trigonal As1 Mn1 P1 V1 (P3m1, #156) by CHGNet 0.3.0 (machine-learned potential) => cell volume per atom 14 Å^3/atom
monoclinic ordered Hf0.25Zr0.75C (C2/m, #12), -3% biaxial strain in the (010) plane by SevenNet-l3i5 (machine-learned potential) => E(ε) − E(0) 37.25 meV per atom, avg. in-plane stress (+ = tension) -15.99 GPa